| Formula | System | Theory | Remark | n-type SBH (polarization away from the interface) [eV] | Electron Schottky barrier height with polarization pointing toward the interface [eV] | Hole Schottky barrier height with polarization pointing away from the interface [eV] | E$_{F}$ − E$_{V}$ at the interface that the polarisation points towards [eV] |
|---|---|---|---|---|---|---|---|
| a shorted capacitor of polar (Pca21) Hf0.5Zr0.5O2 (001) between Ti-ended TiN(111) electrodes | 8 cation planes thick, ordered alloy, rock-salt TiN strained to fit the film, abrupt single-domain model, polarization counted from cubic fluorite, with Pt in place of the metal of the electrode's first plane at its top interface, polarized away from the top interface | LDA on r2SCAN+rVV10 geometries | the same calculation in HSE06 missed its lab check; an electrode reconstructed; the film became distorted at an interface | 2.27 | 0.41 | 1.69 | 3.55 |